DFT results

r²SCAN+rVV10 run on orthorhombic antimony sulphoiodide (SbSI) (space group Pnma) finished: gap slope with pressure = -88.7 meV/GPa, theoretical gap slope with log volume = 1.54 eV, theoretical least direct gap slope with log volume = 1.57 eV, hydrostatic bulk modulus = 17.3 GPa
r²SCAN run on Ba5(PO4)3F (space group P63/m) finished: gap slope with pressure = 75.9 meV/GPa, theoretical gap slope with log volume = -5.35 eV, theoretical least direct gap slope with log volume = -5.52 eV, hydrostatic bulk modulus = 70.5 GPa
r²SCAN run on AgScSnSeS2 (space group Cmcm) finished: gap slope with pressure = -138 meV/GPa, theoretical gap slope with log volume = 5.00 eV, theoretical least direct gap slope with log volume = 2.73 eV, hydrostatic bulk modulus = 36.1 GPa
r²SCAN+U run on orthorhombic potassium nickel phosphate (KNiPO₄) (space group Pna2₁) finished: gap slope with pressure = -9.1 meV/GPa, theoretical gap slope with log volume = 0.53 eV, theoretical least direct gap slope with log volume = 0.46 eV, log moment slope with log volume = 0.03, hydrostatic bulk modulus = 58.9 GPa